Crystal & Case & Method & Remark & Result \\
\hline
F-covered amorphous SiO$_2$ (4.1 F atoms/nm²) & etch step (*O)SiF3 + Cl2(g) → *OCl + SiClF3(g) (Cl2 breaking the last Si-O back bond; once the site has reacted with 1 HF), Si site with initial d(Si–F) = 1.56, 1.56, 1.57 Å and d(Si–O) = 1.60 Å, 1.45 nm² supercell & r2SCAN+rVV10 & one patch of a glass that a learned potential made; one site of one small amorphous model; the surface is metastable, as it has a lower form & ZPE correction to the activation energy from the adsorbed state -0.04 eV; zero-point energy correction to the transition-state energy, relative to the separated reactants -0.02 eV; ZPE correction to E$_{ads}$ before reaction 0.02 eV; ΔE$_{ZPE}$ for the reaction, from isolated reactants to isolated products -0.02 eV \\
zinc telluride (ZnTe) & Si dopant on a Te site & DD-RSH-CAM & - & upper limit of the stable charge-state range 1 e \\
monoclinic gallium sesquioxide & Hg dopant on a Ga site, charge 0, spin 1/2, on the Ga site with 6 O at a mean 2.00 Å, about C1 symmetry, nucleus: Ga with 6 O at 1.94 to 2.04 Å, 3.13 Å from the atom with the most spin & PBEsol on HSE06 geometries & the isotropic part lacks core polarization & A$_{iso}$(⁶⁹Ga) -16.9 MHz; Ga-69 dipolar hyperfine constant A$_{dip}$ (A∥ = A$_{iso}$ + 2A_dip) -0.45 MHz \\
As substituting for In near the interface of HfO$_2$ with In-terminated InAs(001) & at a depth of 0.9 Å in InAs from interface 2 with HfO$_2$, bottom InAs(001) face with cation termination, site with bonds to 2 As and 2 O & hybrid DFT (HSE06) & one site in one model & M$_{tot}$ (spin) for charge state +1 1 μB; nearest-neighbor distance of the As atom, to O, charge state +1 1.743 Å; atomic charge of As in the intrinsic atomic orbital basis, charge state +1 1.04 e; peak single-atom spin from Hirshfeld population analysis, on As, in the +1 charge state 0.41 μB \\
CaMgSi$_2$O$_6$ in non-crystalline form & reaction Mg-O + NH3 → Mg-NH2 + H-O of one molecule with one Mg-O bond, at one 2.01 Å bond picked for a low transition state, with the attacked Mg bonded to 4 O, and the leaving O to 1 Si, 2 Mg and 1 Ca at angles of 87°, 113° and 126° to the bond & r2SCAN+rVV10 & not checked against measurements; a learned potential made the glass; other bonds change too; the search is unsure in glasses with a metal & energy of the pre-reaction complex relative to the gas-phase molecule and the bare glass -0.55 eV \\
Ta at the coincidence interface of Rh(111) with Ta-terminated WC-type TaN(0001) & one solute atom per 1.00 nm², with TaN strained 1.5% and 1.5% to fit a 16:13 surface-cell match at 13.9° rotation & DFT (r2SCAN) & not checked against measurements; an idealized interface, with no sites tried inside the TaN & segregation energy at the most stable site, relative to a substitutional site in bulk Rh (negative = favorable segregation) 0.20 eV \\
reaction of HCl with Sn(OH)F$_2$–OSn(OH)$_3$ (model compound for SnO$_2$) that cleaves the Sn–O linkage in aqueous solution & reactants plus 3 explicit H2O, preformed etchant complex conc. 1 M, incoming group attaches to the metal first & ωB97M-V/C-PCM//B3LYP-D4 & this method missed its lab check; the metal has fewer neighbors than in many solids, so may react far more easily than its film; the metal may hold too few waters; ωB97M-V's barriers on metals are below measured ones; forms with a further bridge, which can be much lower, were left out & Δ‡G at 25 °C (greatest increase from the reactants or any preceding local minimum) 62.8 kJ mol⁻¹; log10 of the Eyring rate constant per bond (s⁻¹) at 25 °C and 1 M preassociated etchant 1.8 \\
gallium mononitride (GaN) & F dopant on a N site paired with a Sc dopant on a Ga site, charge +2, Cs symmetry, local vibrational mode: the only one, mainly a stretch of Sc-F, in a phonon gap & DFT (r2SCAN) & its lab check passed, but had no case like this & harmonic wavenumber 424 1/cm \\